Calculations on AlRh4Si3 in R3, rhombohedral with r²SCAN yield a reflectivity at 450 nm of 47 %, a reflectivity at 550 nm of 42 %, a reflectivity at 633 nm of 40 % and a reflectivity at 650 nm of 40 %.

Calculations on Sr2MgAu2 in C2/m with r²SCAN yield a reflectivity at 450 nm of 63 %, a reflectivity at 550 nm of 68 %, a reflectivity at 633 nm of 69 % and a reflectivity at 650 nm of 70 %.

Calculations on Ru2WV3 in Cmmm, orthorhombic with r²SCAN yield a reflectivity at 450 nm of 62 %, a reflectivity at 550 nm of 62 %, a reflectivity at 633 nm of 60 % and a reflectivity at 650 nm of 60 %.

With r²SCAN, we obtain for Ca6AgGa in I4/mmm a reflectivity at 450 nm of 47 %, a reflectivity at 550 nm of 69 %, a reflectivity at 633 nm of 76 % and a reflectivity at 650 nm of 77 %.

Calculations on Al2Fe3Si in P-3m1, trigonal with r²SCAN yield a reflectivity at 450 nm of 39 %, a reflectivity at 550 nm of 46 %, a reflectivity at 633 nm of 51 % and a reflectivity at 650 nm of 51 %.

Calculations on Pd3Al2 in P63/mmc with r²SCAN yield a reflectivity at 450 nm of 59 %, a reflectivity at 550 nm of 62 %, a reflectivity at 633 nm of 62 % and a reflectivity at 650 nm of 62 %.

Calculations on IrCo4Hf in F-43m, cubic with r²SCAN yield a reflectivity at 450 nm of 55 %, a reflectivity at 550 nm of 51 %, a reflectivity at 633 nm of 59 % and a reflectivity at 650 nm of 61 %.

Calculations on Sn3ZnBa2 in Pmm2, orthorhombic with r²SCAN yield a reflectivity at 450 nm of 41 %, a reflectivity at 550 nm of 47 %, a reflectivity at 633 nm of 44 % and a reflectivity at 650 nm of 43 %.

Calculations on Au5Ag in P-62m, hexagonal with r²SCAN yield a reflectivity at 450 nm of 50 %, a reflectivity at 550 nm of 57 %, a reflectivity at 633 nm of 87 % and a reflectivity at 650 nm of 89 %.

Calculations on Pt9AgGa2 in P4/mmm with r²SCAN yield a reflectivity at 450 nm of 62 %, a reflectivity at 550 nm of 65 %, a reflectivity at 633 nm of 62 % and a reflectivity at 650 nm of 62 %.

Calculations on AuBa2Se in Cmcm, orthorhombic with r2SCAN+rVV10 yield a reflectivity at 450 nm of 24 %, a reflectivity at 550 nm of 17 %, a reflectivity at 633 nm of 14 % and a reflectivity at 650 nm of 14 %.

Calculations on YSe2 (yttrium diselenide) in P4/nmm, tetragonal with r²SCAN yield a reflectivity at 450 nm of 18 %, a reflectivity at 550 nm of 26 %, a reflectivity at 633 nm of 49 % and a reflectivity at 650 nm of 53 %.